Simulation summary

The (10-10) surface of TiCu2Al [P63/mmc] (10.6 Å film) was studied in LDA (remark: doubtful: it includes the strain energy of another functional's geometry), where its E_surf equals 2.55 J m⁻².

A (001) film of PaCl4 (about 8 Å thick, with Br for the outermost Cl) was studied in PBEsol, where its largest on-site spin moment equals 1.007 Bohr magnetons.

Within PBEsol, the Ge_P defect in monobasic potassium phosphate [Fdd2] (site fraction 1/4) is found to have a total spin magnetic moment of the cell of 1 Bohr magnetons and a largest on-site spin moment of 0.200 Bohr magnetons.

Within PBEsol, the (0001) surface of BaMn3As3 [P63/m] (8.2 Å film) is found to have a calculated band gap Eg of 0.00 eV.

a (110)-oriented OsAcRb₂O₆ surface [Fm3̄m] (9.2 Å thick film) was studied in SevenNet-l3i5 (machine-learned potential), where its E_surf equals 0.72 J m⁻².

Within PBEsol, the V_W× defect (next to 12 Co, 1 Mo and 3 W) in Co₈MoW₂Nb [P3m1] (36-atom cell, chemical potentials of the pure elements) is found to have an energy of formation of 3.34 eV.

Within PBEsol, a sheet of W2SnTe2S2Se2 (remark: doubtful) is found to have an enthalpy of mixing from the two-dimensional end members W₂SnS₄Se₂ and W₂SnTe₄Se₂ of the same structure type of -15.36 meV atom⁻¹.

a (110)-oriented Al₂SiSe surface [I4̄2d] (10.1 Å thick film) was studied in HSE03, where its ionization energy equals 5.40 eV.

The (11-20) surface of HNiOCl [P63mc] (6.6 Å film) was studied in r²SCAN, where its magnetization M equals 0.50 μ_B/atom.

The V_Ta× defect (site 2 of 3) in Mo₈WTa₃ [P1] (24-atom cell, chemical potentials of the pure elements) was studied in BEEF-vdW (remark: doubtful: it includes the strain energy of another functional's geometry), where its energy of formation equals 4.00 eV.

Cu₂P [Fm3̄m] was studied in PBEsol, where its average volume per atom equals 13.4 A^3/atom.

Within PET-OMAD-S (machine-learned potential), In₃AuTi₄ [P4/mmm] is found to have a polycrystalline shear modulus in the Voigt-Reuss-Hill approximation of 50.76 GPa, a Hill-averaged Young's modulus of 131.2 GPa, a single-crystal elastic constant C11 of 163.4 GPa, a single-crystal elastic constant C12 of 63.91 GPa, a single-crystal elastic constant C13 of 85.13 GPa and a single-crystal elastic constant C33 of 151.0 GPa.

RhCrTi₂ [P4/mmm] was studied in LDA, where its bulk modulus B equals 213 GPa.

a (010)-oriented VTi₂Si₂Ge surface [Cmmm] (10.7 Å thick film) was studied in HSE06, where its workfunction equals 3.78 eV.

Within SevenNet-0 (machine-learned potential), MnCo4 [I4/m] is found to have an E_f of 0.01 eV/atom.

sodium hexachlorozirconate(IV) [R3̄] was studied in evGW0@r²SCAN, where its calculated smallest direct gap equals 6.868 eV.

Within PBEsol, a freestanding sheet of U₂O₄BrCl is found to have an average nearest-neighbor distance of 2.276 Å, an out-of-plane distance between the outermost atoms of 7.457 Å, an a of 7.889 Å, a b-axis length of 8.222 Å, an average nearest-neighbor distance around Br (CN = 3) of 2.950 Å and an average nearest-neighbor distance around Cl (CN = 3) of 2.804 Å.

Within r²SCAN+D3(BJ), the (010) surface of La2ZnPtO6 [P21/c] (11.4 Å film) is found to have an ionization energy of 5.42 eV.

Within HSE06, a neutral Rh-on-Co antisite in CaRhCoP2 [I-4m2] (25-atom cell) is found to have a density of states N(E) averaged over approximately EF ± 0.4 eV of 0.307 states/eV per atom, a near-EF spin polarization of 19.18 %, a total spin magnetic moment of the cell of 6.035 Bohr magnetons and a largest on-site spin moment of 1.543 Bohr magnetons.

a (101̄1)-oriented Fe₂Sb₃ surface [R3̄c] (5.2 Å thick film) was studied in AM05 (remark: doubtful: it includes the strain energy of another functional's geometry), where its E_surf equals 0.63 J m⁻².

Ba3SrO4 [Cmmm] was studied in r²SCAN, where its mh* (harmonic average over directions) equals 0.978 m_0, its polycrystalline shear modulus in the Voigt-Reuss-Hill approximation equals 41.05 GPa, its Hill-averaged Young's modulus equals 105.0 GPa, its ν_VRH equals 0.279, its longitudinal sound speed in the polycrystalline material equals 4.815 km/s and its transverse wave speed cT in a polycrystalline solid equals 2.667 km/s.

a (010)-oriented K₂HOBr surface [P2₁/m] (4.2 Å thick film) was studied in PBEsol, where its E_vac − E_CBM equals 1.62 eV.

The Si_Sb defect (site 1 of 2) in Cd₂RbCsSb₂ [P4mm] (site fraction 1/8) was studied in HSE06, where its density of states N(E) averaged over approximately EF ± 0.4 eV equals 0.163 states/eV per atom.

Within PBEsol, the Na_Ta defect in beta-tantalum heminitride (site fraction 1/18) is found to have a substitution energy E_sub of 2.60 eV.

Within PBEsol+DMFT, the Ni_Ta defect in M-type lutetium orthotantalate (site fraction 1/4) is found to have a highest long-lived on-site d-electron moment in the paramagnetic (PM) phase of 0.359 Bohr magnetons and a largest equal-time local magnetic moment of any d shell of 1.289 Bohr magnetons.

AlNiPdHf [P6₃mc] was studied in OFR2 (remark: doubtful: it includes the strain energy of another functional's geometry), where its E_f equals -0.72 eV/atom.

Within r²SCAN, the V_Ca× defect in Pt₇MgCa₂P₃ [I4̄m2] (26-atom cell, chemical potentials of the pure elements) is found to have an energy of formation of 4.03 eV.

Within EAM (force field), Al₃Cu₄ [R3] is found to have a polycrystalline shear modulus in the Voigt-Reuss-Hill approximation of 25.26 GPa, a Hill-averaged Young's modulus of 69.57 GPa, a single-crystal elastic constant C11 of 140.2 GPa, a single-crystal elastic constant C12 of 77.00 GPa, a single-crystal elastic constant C13 of 65.46 GPa and a single-crystal elastic constant C33 of 151.9 GPa.

Within PBEsol, a (100)-oriented In₅PAs₄ surface [I4/mmm] (6.0 Å thick film) is found to have a workfunction of 4.61 eV.

Within LDA, Sb substituting for Co in fluorite-type CoSi2 [Fm-3m] (1 in 8) (remark: doubtful: it includes the strain energy of another functional's geometry) is found to have a substitution energy E_sub of 4.54 eV.

Within r²SCAN+rVV10, the (100) surface of Ru4Ir4Ni [I4/mmm] (8.0 Å film) is found to have a workfunction of 4.69 eV.

Within HSE06, a (010)-oriented AlIn₂NiIr₂Ti₃ surface [Amm2] (12.6 Å thick film) is found to have a density of states N(E) averaged over approximately EF ± 0.2 eV of 0.456 states/eV per atom.